[rev-vdW-DF2] GaGeSb [P-3m1]: DOS within ~0.2 eV of EF = 0.078 states/eV per atom
[BEEF-vdW] Hf2Mn3Fe [R-3m] (remark: doubtful: the average over energy may be far from the value at the Fermi level itself, and can even change the other way): DOS within ~0.2 eV of EF = 0.899 states/eV per atom
[GGA-PBEsol] UWN4 [P4/mmm]: DOS within ~0.2 eV of EF = 0.381 states/eV per atom
[rSCAN] ordered PtGe0.5Si0.5 [P4/nmm]: DOS within ~0.2 eV of EF = 0.185 states/eV per atom
[HSEsol] Pd2GaPb3 [Fmm2]: DOS within ~0.2 eV of EF = 0.332 states/eV per atom
[r²SCAN] Cr2TaMoC4 [Pmm2], +0.75% uniaxial strain along [010]: DOS within ~0.2 eV of EF = 0.477 states/eV per atom, E_strain = 1.150 meV/atom, uniaxial stress (tension positive) = 5.359 GPa
[mBEEF] W2FeB2 [P4/mbm], +1.5% [001] uniaxial strain, lateral dimensions fixed: DOS within ~0.2 eV of EF = 0.409 states/eV per atom, spin polarization around the Fermi energy = -16.57 %, largest atomic spin magnetic moment = 1.889 Bohr magnetons
[HSE] Sr4Hg3Ga [Pmm2]: DOS within ~0.2 eV of EF = 0.666 states/eV per atom, G_VRH = 12.08 GPa, Young's modulus (Voigt–Reuss–Hill average) = 31.57 GPa, νH = 0.306, polycrystalline P-wave velocity = 2.617 km/s, transverse acoustic velocity vT in polycrystalline form = 1.382 km/s
[MS2] Ag2Al [Pmmn]: DOS within ~0.2 eV of EF = 0.310 states/eV per atom
[HSE] La6GePb2 [Amm2]: DOS within ~0.2 eV of EF = 0.631 states/eV per atom
[SOGGA11] Pt2Cu3Ga2 [R3m]: DOS within ~0.2 eV of EF = 0.406 states/eV per atom
[GGA-PBEsol] CoRu8 [I4/mmm], keeping the CoNi8 lattice: DOS within ~0.2 eV of EF = 0.789 states/eV per atom
[r²SCAN] MnCu5As [P4/mmm], at a pressure of 5 GPa: DOS within ~0.2 eV of EF = 0.432 states/eV per atom, spin polarization around the Fermi energy = -17.64 %, largest atomic spin magnetic moment = 4.023 Bohr magnetons
[TM] HfCr3Al2C2 [P3m1]: DOS within ~0.2 eV of EF = 0.606 states/eV per atom
[GGA-PBEsol] Sr2Ga2Bi [Cmmm], ε_biax = +1% in the (001) plane: DOS within ~0.2 eV of EF = 0.602 states/eV per atom, E_strain = 1.407 meV/atom, direction-averaged in-plane stress σip (positive for tension) = 0.737 GPa
[HSEsol] Ru2AgNiAl4 [P4mm]: DOS within ~0.2 eV of EF = 0.279 states/eV per atom
[DFT-LDA] L10 FeNi [P4/mmm]: DOS within ~0.2 eV of EF = 0.686 states/eV per atom, mean Fermi velocity ⟨vF⟩ = 4.173 10⁵ m/s, spin polarization around the Fermi energy = -22.08 %, largest atomic spin magnetic moment = 2.442 Bohr magnetons; vs measured: Fe0.5Ni0.5 (alloy, Fm-3m): ordered moment = 2.6 μB (for Fe, neutron diffraction and magnetometry)
[r²SCAN] ordered SnAs0.75P0.25 [Pm-3m] (remark: doubtful): DOS within ~0.2 eV of EF = 0.265 states/eV per atom
[GGA-PBEsol] NpRh2Ge2 [I4/mmm], ε_biax = +0.5% in the (110) plane: DOS within ~0.2 eV of EF = 1.821 states/eV per atom, spin polarization around the Fermi energy = 75.12 %, largest atomic spin magnetic moment = 3.641 Bohr magnetons, E_strain = 0.763 meV/atom, direction-averaged in-plane stress σip (positive for tension) = 1.551 GPa
[GGA-PBEsol] W3Si2 [P4/mbm], keeping the Nb3Si2 lattice: DOS within ~0.2 eV of EF = 0.663 states/eV per atom, G_VRH = 59.05 GPa, Young's modulus (Voigt–Reuss–Hill average) = 158.6 GPa, elastic stiffness c11 = 233.5 GPa, elastic stiffness c12 = 152.8 GPa, elastic stiffness c13 = 140.4 GPa
[HSE] TaNi6Sb [P4/mmm]: DOS within ~0.2 eV of EF = 0.527 states/eV per atom, elastic stiffness c11 = 266.5 GPa, elastic stiffness c12 = 191.8 GPa, elastic stiffness c13 = 161.9 GPa, elastic stiffness c33 = 270.4 GPa, elastic stiffness c44 = -2.20 GPa
[r²SCAN] Ba2CdPb7 [P-4m2]: DOS within ~0.2 eV of EF = 0.462 states/eV per atom
[AM05] Cr7Si [Pm-3]: DOS within ~0.2 eV of EF = 0.919 states/eV per atom
[GGA-PBEsol] LuNiPb [P63mc]: DOS within ~0.2 eV of EF = 0.700 states/eV per atom
[mBEEF] TiTaNb3 [Fmm2], keeping the TiTaW3 lattice: DOS within ~0.2 eV of EF = 1.453 states/eV per atom
[GGA-PBEsol] h-TiAl2, [001], [010] shear strain component = +6.75%: DOS within ~0.2 eV of EF = 0.461 states/eV per atom, E_strain = 23.15 meV/atom, shearing stress = 7.093 GPa
[rev-vdW-DF2] HfCrN [P4/nmm], -1% uniaxial strain along [001]: DOS within ~0.2 eV of EF = 0.542 states/eV per atom
[GGA-PBEsol] Sc2Fe7 [C2/m] (remark: doubtful): DOS within ~0.2 eV of EF = 0.822 states/eV per atom
[TM] LaCoPb [P4/nmm]: DOS within ~0.2 eV of EF = 0.741 states/eV per atom, spin polarization around the Fermi energy = -16.18 %, largest atomic spin magnetic moment = 1.388 Bohr magnetons
[GGA-PBEsol] hexagonal Ni3N, ε_biax = +3% in the (10-10) plane: DOS within ~0.2 eV of EF = 0.620 states/eV per atom, E_strain = 15.81 meV/atom, direction-averaged in-plane stress σip (positive for tension) = 8.682 GPa
[r²SCAN] TiNi4In3 [I4/mmm], on the lattice of TiRh4In3: DOS within ~0.2 eV of EF = 0.552 states/eV per atom
[v2-sregTM] Sc2MnCuIn4 [Amm2]: DOS within ~0.2 eV of EF = 0.650 states/eV per atom, spin polarization around the Fermi energy = -44.71 %, largest atomic spin magnetic moment = 3.017 Bohr magnetons